1. MgO (magnesium oxide), defect pair of interstitial H and a Mg-site vacancy (H$_{i}$–V$_{Mg}$), charge -1, C4v symmetry, local vibrational mode: the 2nd highest of 2, a bend or wag of H across its bond to O, 2-fold degenerate: PBEsol at r2SCAN's lattice harmonic vibrational wavenumber 809 cm⁻¹
2. gas-phase electron-impact dissociative ionization e + WF$_2$(NH$_2$) → WF(NH$_2$)⁺ + F + 2e: CCSD(T)//ωB97X-D3(BJ) (remark: not checked against measurements; a ground state's spin is unsure) 0 K thermochemical threshold energy 13.21 eV
3. amorphous Al2O3 with 7.2 OH per nm², reaction [C6H4N3]* + MoCl5 → Cl* + [C6H4N3]MoCl4 at a full inhibitor layer of benzotriazole (bound by benzotriazole + OH* → C6H4N3* + H2O; 3.6 per nm²), less one molecule per cell,, 1.11 nm² cell: r2SCAN+rVV10 (remark: not checked against measurements; one patch of a glass that a learned potential made; the slab has a lower form) E(separated products) − E(separated reactants) 0.47 eV
4. β-silicon nitride, interstitial B (B$_{i}$): r2SCAN with HSE06 band edges (remark: a lower state may be missing; an unsure finite-size correction; the host's gap may be too narrow) (+3/+2) thermodynamic transition level above the valence band edge 1.07 eV, (+3/+2) thermodynamic transition level below the conduction band edge 4.70 eV
5. substitutional nitrogen impurity (N_O) in amorphous In-Ga-Zn-O of composition In:Ga:Zn = 5:1:6, in place of an O atom that was bonded to two Zn (2.02, 2.03 Å) and two In (2.17, 2.19 Å): DD-PBE0 (remark: a learned potential made the glass; not checked against measurements, and a related check on crystals missed; a single hole may be bound too weakly; one site in one model) (+1/0) thermodynamic transition level below the conduction band edge 0.69 eV, (0/-1) thermodynamic transition level below the conduction band edge 0.67 eV, (+1/0) thermodynamic transition level above the valence band edge 2.16 eV, (0/-1) thermodynamic transition level above the valence band edge 2.18 eV
6. gas-phase reaction Al(CH3CH(CH2)CH3)3 → Al(CH3CH(CH2)CH3)2(CH3) + CH3CHCH2: RPBE//PBE0-D3(BJ) (remark: the same calculation in ωB97M-V missed its lab check on main-group barriers) enthalpy barrier at 298 K for one step 136.8 kJ/mol
7. a-SiCN:H with 39 at.% H (modeled as Si$_{36}$N$_{22}$C$_{28}$H$_{54}$), reaction Si-N + CH3OH → Si-OCH3 + H-N of one molecule with one Si-N bond, at one 1.77 Å bond picked as typical, with the attacked Si bonded to 1 N and 3 C, and the leaving N to 3 Si at angles of 113° and 119° to the bond, before the molecule comes: r2SCAN+rVV10 (remark: the glass is a bond-switching model) net charge on the attacked Si by Bader partitioning 2.87 e, net Bader charge on the departing N -2.33 e
8. amorphous indium gallium zinc oxide with an atomic ratio of In:Ga:Zn = 4:1:1, In atom (with a share of the trapped electrons; neighbours O at 2.23, 2.31, 2.33, 2.33 and 2.41 Å; nearest metal In at 2.94 Å; 1.62 Å from the defect) at an O vacancy (charge 0; the missing O was bonded to 2 In and 1 Ga; nearest metals In at 1.6 Å, In at 1.8 Å, Ga at 2.8 Å, In at 3.2 Å and In at 3.9 Å): DFT (r2SCAN) (remark: a learned potential made the glass; includes a lasting rearrangement of the glass) increase in s-electron count within the atomic sphere relative to the same atom without the defect 0.14
9. Al(C$_2$H$_5$)Br$_2$ on Al-terminated Al$_3$Ta(110): rev-vdW-DF2 (remark: this method missed its lab check) energy of adsorption (negative = exothermic) -2.15 eV, E$_f$ (vs. Al(s), HBr(g), CH$_4$(g), H$_2$(g)) -2.89 eV
10. near-interfacial H_i defect in an a-ZrO$_2$/a-Al$_2$O$_3$ stack, depth of 0.6 Å in amorphous Al$_2$O$_3$ from interface 1, 1 O neighbor(s) in charge state +1, 1 Al and 1 Zr neighbor(s) in charge state -1: TASK (remark: one site in one model; the H stays a proton, with its electrons on the stack's own atoms; the same calculation in HSE06 missed its lab check) spacing of the (q/q−1) and (q+1/q) charge transition levels, U_eff = ε(q/q−1) − ε(q+1/q), at q = 0 -1.93 eV
11. the reaction Mo(N(CH3)2)N* → MoN* + N(CH3)2* on Mo/N-terminated β-Mo2N(001): rev-vdW-DF2 (remark: this method puts whole depositions too far uphill) reaction energy for separately adsorbed reactants and products 0.76 eV
12. the gas-phase ion-pair formation e⁻ + GaEt2 → GaEt⁺ + C2H5⁻ + e⁻: B2GP-PLYP-D3(BJ)//ωB97X-D3(BJ) (remark: not checked against measurements) 0 K thermochemical threshold energy 8.90 eV